Crystal	Symmetry	Method	Fröhlich α (electrons)	Averaged LO-phonon energy ELO [meV]
BaTi2F10	C2/c	r²SCAN	13.8	49